Calculated properties

Pd2Co2Ni2Si2Ge (Pm) was studied in r2SCAN meta-GGA, where its interaxial angle β in the conventional cell equals 118.0 deg, its mean Ge–neighbor distance (9 nearest neighbors) equals 2.515 Å and its mean Si–neighbor distance (9 nearest neighbors) equals 2.381 Å.